Computed values

Formula & Symmetry & System & Theory & Remark & Result \\
\hline
gas-phase dissociation InMe(iPr)⁻ → InMe⁻ + iPr & - & - & ωB97M-V//ωB97X-D3(BJ) & not checked against measurements & 0 K dissociation energy 1.88 eV \\
β-Si$_3$N$_4$ & - & O interstitial defect, charge state +1, total spin 1/2, approximate point group C1 & DD-PBE0 on HSE06 geometries & - & sum of N atomic spin populations 0.76 electrons; sum of O atomic spin populations 0.22 electrons; sum of Si atomic spin populations 0.02 electrons \\
an adlayer of CH3 on Al/Rh-terminated RhAl(110) & - & 1.01 nm² cell & rev-vdW-DF2 & - & work function of the adsorbate-covered surface at 5.9 per nm² 4.50 eV; adsorbate Bader charge, averaged over the adlayer, at 5.9 adsorbates/nm² -0.33 e; work function of the adsorbate-covered surface at 7.9 per nm² 4.65 eV; adsorbate Bader charge, averaged over the adlayer, at 7.9 adsorbates/nm² -0.24 e; work function of the adsorbate-covered surface at 8.9 per nm² 4.30 eV; adsorbate Bader charge, averaged over the adlayer, at 8.9 adsorbates/nm² -0.35 e \\
SiI$_4$ adspecies on the Si termination of tetragonal WSi$_2$(112) & - & - & detailed balance with unit sticking on rev-vdW-DF2 & this method missed its lab check on binding energies; a pose with a barely broken bond is lower; some starts fell apart, so it may be short-lived & log10 of the rate constant for desorption in s⁻¹ at 200 °C 9.0; log10 of the rate constant for desorption in s⁻¹ at 300 °C 10.3; log10 of the rate constant for desorption in s⁻¹ at 400 °C 11.2 \\
Ge(100)-p(2×2) (clean, buckled dimers) & - & O atom (bonded to Mo) of intact adsorbed MoO2Cl2, θ = 0.78 nm⁻² & r2SCAN on r2SCAN+rVV10 geometries & less sure, as electrons probably drifted into a level that the hole pulls down & Bader charge of O with the core hole (hole charge included) -0.52 e; change in adsorbate Bader electron population from the ground state to the core-hole state (overestimates electron transfer) 0.58 \\
bare CoSi2(111), ending in a Si-Co-Si trilayer & - & Mo atom (in Cl3Mo; bonded to 3 Cl, and to 4 Si and 3 Co of the surface) of reacted MoCl5 (split into Cl3Mo (on Co and Si), Cl (on Co and Si) and Cl (on Si)), coverage 0.91 per nm² & r2SCAN on r2SCAN+rVV10 geometries & other products may be lower & ground-state QTAIM charge of Mo 0.61 e; Bader charge of Mo with the core hole (hole charge included) 0.06 e; change in adsorbate Bader electron population from the ground state to the core-hole state (overestimates electron transfer) 1.48 \\
hydroxylated monoclinic HfO2(001), with 7.6 bridging OH per nm² & - & reaction O-H* + AlMe3 → O-AlMe2* + CH4 (first ligand exchange), 1.06 nm² cell & transition-state theory on r2SCAN+rVV10 & this method missed its lab check on barriers & common logarithm of the rate coefficient in s⁻¹ for reaction from the adsorbed state at T = 100 °C 8.2; common logarithm of the rate coefficient in s⁻¹ for reaction from the adsorbed state at T = 200 °C 9.3; common logarithm of the rate coefficient in s⁻¹ for reaction from the adsorbed state at T = 300 °C 10.1; common logarithm of the rate coefficient in s⁻¹ for reaction from the adsorbed state at T = 400 °C 10.6 \\
GaN & - & Ni interstitial defect, charge +2, spin 1, about C3v symmetry, nucleus: Ni with 6 N at 2.08 to 2.33 Å and 6 Ga at 2.29 to 2.63 Å, part of the defect and with the most spin & PBEsol on HSE06 geometries & - & ∫(ρ↑ − ρ↓) dV over the atom's Voronoi cell 1.250 electrons \\
a-SiO$_2$ with a surface OH coverage of 4.1 per nm² & - & reaction OctSH → C8H17S* + H* (by S-H scission, opening one of the surface's Si-O bonds; OctSH = 1-octanethiol), cell footprint 2.90 nm² & optB88-vdW//r2SCAN+rVV10 & not checked against measurements; one patch of a glass that a learned potential made; the slab has a lower form & reaction energy to the adsorbed products relative to the separated reactants (annealed surface) -0.49 eV \\
Zr(CH3NCH2)(N(CH3)2) adsorbed on Si-terminated ZrSi2(021) (axes c < a < b) & - & - & r2SCAN+rVV10//rev-vdW-DF2 & the same calculation in rev-vdW-DF2 missed its lab check & ΔE$_f$ [Zr(s), CH$_4$(g), NH$_3$(g), H$_2$(g) reference] 1.47 eV \\
non-crystalline InGaZnO$_4$ & - & Ga atom (bonded to 4 O; 3.81 Å from the defect) at an O vacancy (charge +2; the missing O was bonded to 2 In and 1 Ga; nearest metals In at 2.3 Å, In at 2.5 Å, Ga at 3.0 Å, In at 3.2 Å and Ga at 3.4 Å) & r2SCAN & not checked against measurements; a learned potential made the glass; without the cell's charged background, about 0.2 eV higher per unit of positive charge; with the core hole its sign may differ & initial-state Ga 1s binding energy relative to the average for gallium in the defect-free film 0.38 eV; initial-state gallium 1s core-electron binding energy minus that of the same atom without the defect 0.23 eV \\
solution equilibrium C$_2$H$_6$O$_2$ ⇄ C$_2$H$_5$O$_2$⁻ + H⁺ (solvent: water) & - & ligand, in any protonation state: ethylene glycol & ωB97M-V/SMD//B3LYP-D4 with 12 explicit outer waters & the method's mean absolute error on like measurements is 1.1 log units & pKa (25 °C) 13.1; standard reaction free energy ΔG° at 25 °C 74.6 kJ mol⁻¹ \\
the gas-phase ligand exchange TaI5 + AlH3 → TaHI4 + AlH2I & - & - & PW6B95-D3(BJ)//ωB97X-D3(BJ) & not checked against measurements & reaction enthalpy ΔH$_r$ (298 K) -45.7 kJ mol⁻¹ \\
bare W(110) & - & reaction [O]* + Hf(NMe2)4 → NMe2* + [O]Hf(NMe2)3 (Hf(NMe2)4 = tetrakis(dimethylamido)hafnium) at a full inhibitor layer of butanoic acid (bound by nPrCOOH → C4H7O* + O* + ½ H2; 4.0 per nm²), 1.48 nm² cell, gas at 10 Pa & transition-state theory on rev-vdW-DF2//r2SCAN+rVV10 & not checked against measurements; an upper limit; from a constrained structure, not a true saddle; the final products' energy is unknown; the true top may be higher; with estimated vibrations & log10 of the net rate per site in s⁻¹ at 150 °C, ignoring competing reactions -23.1; log10 of the net rate per site in s⁻¹ at 250 °C, ignoring competing reactions -20.0; log10 of the net rate per site in s⁻¹ at 350 °C, ignoring competing reactions -17.8 \\
the gas-phase dissociative ionization e⁻ + PH2Et → PH2⁺ + C2H5 + 2 e⁻ & - & - & B2GP-PLYP-D3(BJ)//ωB97X-D3(BJ) & not checked against measurements & thermochemical onset at 0 K 12.64 eV \\
C-type Y$_2$O$_3$ & - & O vacancy defect, in the q = 0 charge state & r2SCAN & such values missed their lab check & initial-state O 1s core-level shift (CLS) in binding energy vs. pristine bulk, mean over 4 atoms 2.9 Å from the defect centre 0.06 eV; initial-state ΔBE(O 1s) vs. defect-free crystal (single atom at r = 3.1 Å from defect center) -0.02 eV; initial-state O 1s core-level shift (CLS) in binding energy vs. pristine bulk, mean over 4 atoms 3.5 Å from the defect centre 0.00 eV; initial-state O 1s core-level shift (CLS) in binding energy vs. pristine bulk, mean over 2 atoms 3.7 Å from the defect centre -0.01 eV; initial-state ΔBE(O 1s) vs. defect-free crystal (single atom at r = 3.9 Å from defect center) 0.02 eV; initial-state O 1s core-level shift (CLS) in binding energy vs. pristine bulk, mean over 2 atoms 4.6 Å from the defect centre 0.08 eV \\
rutile TiO2 with 1 Hf for Ti in 8 formula units & - & (101) film clamped to the lattice of IrO2, space group P-1, the ideal rutile cell's axes & LDA & the same calculation in r2SCAN+rVV10 missed its lab check; for one orientation of the dopants; r2SCAN+rVV10 missed a lab check of how strain shifts anatase's soft mode; undoped rutile TiO2 comes out much too soft & frequency of the a-polarised soft phonon 41 cm⁻¹; soft phonon frequency for polarization along b 41 cm⁻¹; soft phonon frequency for polarization along c 41 cm⁻¹; soft-mode fraction of the ionic dielectric constant along a 0.59; soft-mode share of the b-axis lattice permittivity 0.48; relative contribution of the soft mode to the lattice dielectric constant along c 0.17 \\
Mg-doped tetragonal (P42/nmc) HfO$_2$ with Mg on 6.25% of cation sites and compensating vacancies on 3.12% of O sites & - & 0% biaxial strain relative to the polar phase's (111) plane, lowest-energy orientation for this phase, one Hf$_{30}$Mg$_2$O$_{62}$ SQS cell & LDA & not checked against measurements; the tetragonal cell is distorted, and is tetragonal only on average & shortest edge length of the pseudo-cubic unit cell 4.999 Å; intermediate pseudocubic lattice parameter 5.027 Å; largest pseudocubic lattice parameter 5.067 Å \\
the second transition state in the aqueous cleavage of the Si-Si bond of SiH-Si at a corner of a ten-atom cage cut from silicon and capped with H, as on a (111) face (a cluster model of silicon) by HF & - & 3 further explicit waters, etchant at 1 mol/L, associative path; at this point: Si-Si breaks and H transfer & B3LYP-D4/C-PCM & - & length of the Si–Si bond to the leaving group 3.553 Å; imaginary frequency magnitude 118 cm⁻¹ \\
cubic Sc2O3 & Ia-3 & Al on Sc's site, in its lowest form at each charge & HSE06 & not checked against measurements & V$_{rel}$ (q = 0) -8.3 Å^3; formation energy sensitivity to equibiaxial tensile strain in the (001) plane for the defect with charge 0, ∂E$_{form}$/∂ε 106 meV/%; lowest slope of formation energy vs. tensile strain among defect orientations, uniaxial stress along [110], charge 0 33 meV/%; highest slope of formation energy vs. tensile strain among defect orientations, uniaxial stress along [110], charge 0 48 meV/% \\
NiSi(111) slab with one Cu atom substituted at the Si site 4.9 Å below its Ni/Si-terminated surface & - & shortest axis b, longest axis c & RPBE on rescaled rev-vdW-DF2 geometries & the same calculation in rev-vdW-DF2 missed its lab check on pure metals & reaction energy ΔE for host + Cu(s) → Cu-substituted host + Si(s) 1.13 eV \\
P in fcc Rh (at the Σ7 (321)[$\bar{1}$11] STGB) & - & solute coverage of 1.23 nm⁻² & RPBE & the same calculation in r2SCAN missed its lab check & ΔE$_{seg}$ of the lowest-energy segregation site vs. the most stable bulk Rh site (negative = favourable) -1.65 eV \\
dissociation of cyclo[C(CHCH$_3$)CHCHCHCH]* into cyclo[C(CHCH$_2$)CHCHCHCH]* and H* on the Ni-terminated (100) slab of δ-Ni$_2$Si (b < a < c) & - & - & r2SCAN+rVV10//rev-vdW-DF2 & not checked against measurements & reaction energy E$_{rxn}$, non-interacting separate adsorbates 0.15 eV \\
Br⁻ formation from gas-phase BiBr by electron attachment with loss of atomic Bi & - & - & PBE0-D3(BJ)//ωB97X-D3(BJ) & not checked against measurements & thermochemical onset at 0 K -0.54 eV \\
PdCl$_3$(H$_2$O)⁻ (aq) & - & square-planar configuration, multiplicity 1 & B3LYP-D4/C-PCM with no outer waters & - & minimum bond length r$_{min}$(Pd–Cl) 2.299 Å; longest Pd–Cl bond 2.344 Å; r(Pd–O$_{water}$) 2.124 Å \\
cubic SiC & F$\bar{4}$3m & Si-site Sn at the (111) ESF, in the q = 0 charge state & r2SCAN & not checked against measurements & ΔE$_{seg}$ (site adjacent to the fault plane, nearest position, negative = segregation favored) 0.002 eV; E$_{seg}$ at the most stable site near the fault, negative for binding -0.042 eV; change in fault energy per 1% of sites, estimated for a dilute random solid solution 0.2 mJ/m² \\
amorphous InGaZnO_x (In/Ga/Zn molar ratio 3/1/2) & - & Ga atom (bonded to 4 O; 3.05 Å from the defect) at interstitial H (charge -1; as H on metal; nearest metals In at 1.7 Å, Ga at 1.9 Å, Zn at 2.9 Å, Ga at 3.0 Å and Ga at 3.2 Å) & r2SCAN & not checked against measurements; a learned potential made the glass; usually not the lowest form at this charge; without the cell's charged background, about 0.2 eV higher per unit of positive charge; with the core hole its sign may differ & initial-state Ga 1s binding energy relative to the average for gallium in the defect-free film -0.02 eV; initial-state gallium 1s core-electron binding energy minus that of the same atom without the defect -0.33 eV \\
cubic Cu & Fm$\bar{3}$m & uniaxial tension along [111] superimposed on a constant hydrostatic pressure of 8 GPa, other stress components relaxed, stress and strain relative to the hydrostatic state & r2SCAN & past the first instability in r2SCAN & ε$_{trans}$ along [1$\bar{1}$0] at ε$_{axial}$ = +27.5% -3.6 %; ε$_{trans}$ along [1$\bar{1}$0] at ε$_{axial}$ = +30% -3.8 % \\
OSG (SiCOH) with one methyl group per Si atom (modeled as Si$_{22}$C$_{22}$O$_{33}$H$_{66}$) & - & one Ar atom, single-cell bottleneck, center-to-nearest-atom distance 1.78 Å in the pristine glass, closest approach 2.56 Å between Ar and H & transition-state theory on r2SCAN+rVV10 & not checked against measurements; the glass is a bond-switching model; uncertain by an order of magnitude or more; a real film may be far more permeable & decimal logarithm of the permeability P (mol m⁻¹ s⁻¹ Pa⁻¹) of that simulation cell in the dilute-gas limit at 25 °C -21.6; decimal logarithm of the permeability P (mol m⁻¹ s⁻¹ Pa⁻¹) of that simulation cell in the dilute-gas limit at 200 °C -18.7; decimal logarithm of the permeability P (mol m⁻¹ s⁻¹ Pa⁻¹) of that simulation cell in the dilute-gas limit at 400 °C -17.2 \\
a free-standing (010) film of 3 cation layers cut from β (C2/m) Ga2O3 & - & indexed on a 12.2 × 3.0 × 5.8 Å cell, bare & r2SCAN+rVV10 & not checked against measurements; the film left that phase as it relaxed, and what it became depends on the search & mean cation Bader charge Q$_B$ in cation layer 1 from the surface, averaged over the upper and lower faces 1.89 e; mean cation Bader charge Q$_B$ in cation layer 2 from the surface, averaged over the upper and lower faces 1.92 e \\
oxygen vacancy (V_O) in amorphous indium zinc oxide with In:Zn = 1:5 & - & independent structural model 3 with 150 atoms & HSE06 & a learned potential made the glass; not checked against measurements; the RPA puts such levels lower in energy; corrected for the glass's own relaxation & (+2/0) charge transition level below the conduction band minimum, between the most stable site of each charge state -0.39 eV \\
WN & Pm-3m & interstitial Ti & r2SCAN & - & Bader charge on Ti 1.81 e; magnetic moment on the Ti atom 0.0 μB; relaxation volume 7.8 Å^3; shortest Ti-N interatomic distance 2.07 Å \\